Computed values

LAK on r2SCAN geometries gives an O atom (bonded to 2 In and 2 Ga at 1.87 to 2.36 Å) in amorphous indium gallium oxide with an atomic In:Ga ratio of 1:2 (defect-free, melt-quenched sample 7) (remark: such values missed their lab check; a learned potential made the glass) an electric quadrupole coupling constant C_Q of the O-17 nucleus of 2.29 MHz. r²SCAN predicts that an O atom (bonded to 2 In and 2 Zn; 3.31 Å from the defect) at an O vacancy (charge 0; the missing O was bonded to 1 In and 2 Zn; nearest metals Zn at 1.4 Å, Zn at 1.7 Å, In at 1.9 Å, Zn at 3.4 Å and Zn at 3.5 Å) in amorphous indium zinc oxide with an atomic In:Zn ratio of 1:1 (remark: such values missed their lab check; a learned potential made the glass) has an electric quadrupole coupling constant C_Q of the O-17 nucleus of -1.74 MHz and a η (EFG) of 0.45.